Simulation summary

Zr3S4Se2 in P3m1 | r2SCAN+D3(BJ) | volume: 23.7 Å³ per atom
Ga3InP2Sb2 in R3m, #160 | HISS | volume: 25.3 Å³ per atom
L12 TiAl3 in Pm-3m, +1% biaxial strain in the (001) plane | LAK | volume: 15.8 Å³ per atom
CdTi3 in P6_3/mmc, #194 | HSE06 | volume: 17.7 Å³ per atom